First-principles data

We ran DFT (r2SCAN) on a neutral C vacancy in Ti3GaC (Pm-3m) (40-atom cell) and found that its density of states within about 0.4 eV of the Fermi level is 0.718 states/eV per atom.